First-principles data

We ran r2SCAN meta-GGA on ruthenium on the aluminum site (Ru_{Al}) in sapphire (alumina) (spin-polarized, total moment 1 μB at charge state -4 and 0 μB at charge state -5) (remark: one charge is never the lowest (negative U); an unsure charge correction; such values missed their lab check) and found that its emission width at 0 K (hole capture at charge -5) is 0.68 eV.
We ran HSE06 hybrid DFT on Cr on Si's site in alpha-quartz SiO2 (P3221) (net spin 3 μB at charge -1 and 4 μB at charge -2, in a metastable form at charge -2) (remark: such values missed their lab check) and found that its emission width at 0 K (hole capture at charge -2) is 0.65 eV.
When the complex formed by substitutional gold and interstitial hydrogen (Au_{Si}–H_{i}) in diamond cubic silicon (spin-polarized, total moment 1 μB at charge state -1 and 0 μB at charge state -2) is calculated with DD-r2SCAN (remark: such values missed their lab check), the emission width at 0 K (hole capture at charge -2) is 0.10 eV.
We ran HISS on gallium on the silicon site (Ga_{Si}) in β-silicon nitride (P63/m, hexagonal) (spin-polarized, total moment 1 μB at charge state 0 and 0 μB at charge state -1) (remark: such values missed their lab check) and found that its emission width at 0 K (electron capture at charge 0) is 0.66 eV.
We ran HISS on P on Ga's site in zinc-blende GaAs (F-43m) (net spin 1 μB at charge +1 and 0 μB at charge 0, in a metastable form at charge 0) (remark: the same atoms are lower as another defect; such values missed their lab check) and found that its emission width at 0 K (electron capture at charge +1) is 0.12 eV and its emission width at 0 K (hole capture at charge 0) is 0.13 eV.
We ran HSE06 hybrid DFT on rhenium on the gallium site (Re_{Ga}) in hexagonal gallium nitride (spin-polarized, total moment 1 μB at charge state +1 and 0 μB at charge state 0) (remark: such values missed their lab check) and found that its emission width at 0 K (hole capture at charge 0) is 0.37 eV.
We ran HISS on the complex formed by tin on the hafnium site and a vacancy on the oxygen sublattice (Sn_{Hf}–V_{O}) in monoclinic hafnium oxide (P21/c, monoclinic) (3-fold Hf-coordinated O site, mean distance 2.08 Å, total magnetic moment 1 μB for q = +1 and 0 μB for q = 0) (remark: one charge is never the lowest (negative U); the host also self-traps holes; such values missed their lab check) and found that its emission width at 0 K (hole capture at charge 0) is 0.51 eV.
We ran HISS on the complex formed by hafnium on the indium site and a vacancy on the oxygen sublattice (Hf_{In}–V_{O}) in monoclinic IGZO (P2/m, monoclinic) (ordered cation arrangement, In site coordinated by 6 O (mean bond 2.19 Å), O site coordinated by 1 Ga + 3 In (mean bond 2.15 Å), magnetization 1 μB in the +2 charge state and 0 μB in the +1 charge state, metastable geometry in the +1 charge state) (remark: one charge is never the lowest (negative U); the pair isn't bound at some charges; such values missed their lab check) and found that its emission width at 0 K (hole capture at charge +1) is 0.47 eV.
We ran HISS on interstitial nitrogen (N_{i}) in beta-gallium oxide (spin magnetic moments of 1 and 2 μB in charge states +2 and +1, respectively, metastable in charge state +2) (remark: such values missed their lab check) and found that its emission width at 0 K (electron capture at charge +2) is 0.52 eV.
We ran HISS on substitutional rhodium (Rh_{Ge}) in diamond-cubic germanium (Fd-3m, cubic) (spin-polarized, total moment 0 μB at charge state +1 and 1 μB at charge state 0) (remark: such values missed their lab check) and found that its emission width at 0 K (hole capture at charge 0) is 0.09 eV.
When Hg on Zr's site in monoclinic ZrO2 (P21/c) (net spin 0 μB at charge 0 and 1 μB at charge -1, in a metastable form at charge 0) is calculated with HISS (remark: a lower electronic state was found; one charge is never the lowest (negative U); such values missed their lab check), the emission width at 0 K (electron capture at charge 0) is 0.55 eV.
We ran r2SCAN meta-GGA on beryllium on the carbon site (Be_{C}) in 4H-silicon carbide (k configuration on the C sublattice, M(q = -1) = 1 μ_B, M(q = -2) = 0 μ_B) (remark: the same atoms are lower as another defect; such values missed their lab check) and found that its emission width at 0 K (hole capture at charge -2) is 0.39 eV.
When copper on the hafnium site (Cu_{Hf}) in monoclinic HZO (Pc, monoclinic) (spin-polarized, total moment 2 μB at charge state -1 and 1 μB at charge state -2) is calculated with DD-r2SCAN (remark: the host also self-traps holes; such values missed their lab check), the emission width at 0 K (hole capture at charge -2) is 0.51 eV.